DFT (r2SCAN) run on PtPd4Cu3 (Pmmm) finished: average volume per atom = 14 Å³ per atom
DFT-PBEsol run on L12 Mn3Ge finished: average volume per atom = 12 Å³ per atom
MACE-MPA-0 (machine-learned potential) run on Fe1 Ni1 Pt2 (P4/mmm), +1% strain applied along the [100] axis finished: average volume per atom = 14 Å³ per atom
r2SCAN+D3(BJ) run on bis(methylammonium) hexafluorosilicate (C2/c), external pressure of 3 GPa finished: average volume per atom = 7 Å³ per atom
AM05 run on La1 O2 (Fm-3m) finished: average volume per atom = 15 Å³ per atom
DFT-PBEsol run on Al6 Co1 Cu2 Ru1 (P3m1) finished: average volume per atom = 14 Å³ per atom
DFT (r2SCAN) run on CmSe2 (P4/nmm) finished: average volume per atom = 24 Å³ per atom
EAM (force field) run on Pt5Ag3 (Amm2), +0.5% biaxial strain in the (001) plane finished: average volume per atom = 15 Å³ per atom
DFT-PBEsol run on Cd1 Mg2 Sc1 (I4/mmm) finished: average volume per atom = 21 Å³ per atom
DFT-PBEsol run on Rh3PtCu4 (P2/m), at 4 GPa finished: average volume per atom = 13 Å³ per atom
GFN1-xTB (tight binding) run on Bi4 S1 Se1 Te4 (P2/m) (remark: doubtful: it relaxed to a cell whose proportions differ from the given one's by over 8%) finished: average volume per atom = 28 Å³ per atom
WC run on Be2 Cd1 Mg1 Te4 (P3m1) finished: average volume per atom = 28 Å³ per atom
PET-OMat-S (machine-learned potential) run on Ge1 Ni1 O2 (P1) finished: average volume per atom = 13 Å³ per atom
DFT-PBEsol run on C2 Se1 Sn4 Te1 (P-6m2), external pressure of 6 GPa finished: average volume per atom = 19 Å³ per atom
DFT-PBEsol run on Ag1 Cu2 Ga1 Te4 (I-42m) finished: average volume per atom = 27 Å³ per atom
rVV10 run on CH4N2Te (P21212), external pressure of 0.5 GPa finished: average volume per atom = 13 Å³ per atom
DFT-PBEsol run on Al3 Ga1 Sb4 (P-43m) finished: average volume per atom = 29 Å³ per atom
DFT-PBEsol run on As1 Ir1 O4 (C2/c) finished: average volume per atom = 12 Å³ per atom
rev-vdW-DF2 run on Si2BiO3 (Cmcm) finished: average volume per atom = 19 Å³ per atom
optPBE-vdW run on Ni3 Pt5 Si4 (I-42m), ordered, space group I-42m, 58% unlike pairs finished: average volume per atom = 15 Å³ per atom
rigid-ion Morse (force field) run on Ba1 O6 Sr1 Zr2 (Imm2), +2% strain applied along the [100] axis finished: average volume per atom = 15 Å³ per atom
DFT-PBEsol run on Pd1 Rh2 Sr2 (Immm) finished: average volume per atom = 22 Å³ per atom
PET-OMat-S (machine-learned potential) run on Al1 Co1 Cu9 Ni1 (P3m1) finished: average volume per atom = 12 Å³ per atom
MACE-MPA-0 (machine-learned potential) run on Hf4 N4 Ru1 V1 (Cm) finished: average volume per atom = 13 Å³ per atom